Computed values

[DFT (LDA)] WMo3 (Fm-3m): optical reflectance for 589 nm light = 57.78 %, optical constant n at 589 nm = 4.394, k (589 nm) = 3.541, optical constant n at 193 nm = 0.817, k (193 nm) = 3.055
[DFT (r2SCAN)] rhombohedral Mn3WO6 (R-3) (remark: not the ground state; doubtful: two programs disagree under PBEsol): optical reflectance for 589 nm light = 23.80 %, k (589 nm) = 1.089, k (193 nm) = 0.917
[rev-vdW-DF2] monoclinic Ta4SeS11 (Pm): optical reflectance for 589 nm light = 44.70 %, optical constant n at 589 nm = 4.442, k (589 nm) = 1.585, optical constant n at 193 nm = 1.783, k (193 nm) = 2.293
[DFT (r2SCAN)] orthorhombic Sn2S2TeSe (Pmc21): optical reflectance for 589 nm light = 32.37 %, optical constant n at 589 nm = 3.449, k (589 nm) = 0.777, optical constant n at 193 nm = 1.686, k (193 nm) = 2.539
[rev-vdW-DF2] MoVW2Se8 (P2): optical reflectance for 589 nm light = 38.88 %, optical constant n at 589 nm = 3.355, k (589 nm) = 1.729, optical constant n at 193 nm = 1.600, k (193 nm) = 1.873
[TM] hexagonal Sc3PdPt2Sn3 (P-62m): optical reflectance for 589 nm light = 54.43 %, optical constant n at 589 nm = 3.739, k (589 nm) = 3.219, optical constant n at 193 nm = 1.357, k (193 nm) = 2.350
[DFT-PBEsol] orthorhombic Zn3CdSe4 (Amm2) (remark: doubtful: the k-mesh, or the interpolation on it, may be too coarse): optical reflectance for 589 nm light = 24.33 %, optical constant n at 589 nm = 2.927, k (589 nm) = 0.224
[DFT (r2SCAN)] tetragonal Cu2SeTe (I-42d): optical reflectance for 589 nm light = 80.12 %, optical constant n at 589 nm = 0.299, k (589 nm) = 2.083, optical constant n at 193 nm = 1.580, k (193 nm) = 1.711
[DFT-PBEsol] monoclinic Zr2SeS (Pc): optical reflectance for 589 nm light = 45.92 %, optical constant n at 589 nm = 3.324, k (589 nm) = 2.426
[r2SCAN+rVV10] monoclinic AlGaIn6N6As2 (Cm): optical reflectance for 589 nm light = 24.63 %, optical constant n at 589 nm = 2.938, k (589 nm) = 0.292, optical constant n at 193 nm = 2.066, k (193 nm) = 1.681
[DFT-PBEsol] cubic Sc4C3 (I-43d), molybdenum on the scandium site (MoSc), site fraction 1/16: optical reflectance for 589 nm light = 46.81 %, optical constant n at 589 nm = 3.907, k (589 nm) = 2.302, optical constant n at 193 nm = 2.015, k (193 nm) = 2.037
[DFT-PBEsol] tetragonal HfSc7As4 (I-42m): optical reflectance for 589 nm light = 40.66 %, optical constant n at 589 nm = 3.037, k (589 nm) = 2.044, optical constant n at 193 nm = 1.602, k (193 nm) = 2.332
[EV93] tetragonal ZnPbSe2 (P4/mmm): optical reflectance for 589 nm light = 55.92 %, k (589 nm) = 3.269, optical constant n at 193 nm = 1.105, k (193 nm) = 1.660
[DFT-PBEsol] tetragonal HfZr3O8 (I-42m), neutral lithium in an interstitial position (Li(i)), 24 atoms per supercell: optical reflectance for 589 nm light = 14.24 %, optical constant n at 589 nm = 2.207, k (589 nm) = 0.096, optical constant n at 193 nm = 2.795, k (193 nm) = 1.001
[DFT-PBEsol] tetragonal HfCo4Ga3 (P4/mmm): optical reflectance for 589 nm light = 52.12 %, optical constant n at 589 nm = 3.420, k (589 nm) = 3.005, optical constant n at 193 nm = 1.974, k (193 nm) = 2.351
[DFT-PBEsol] orthorhombic Ag2SbAsSe2 (Pmn21): optical reflectance for 589 nm light = 38.70 %, k (589 nm) = 1.618, optical constant n at 193 nm = 1.821, k (193 nm) = 1.944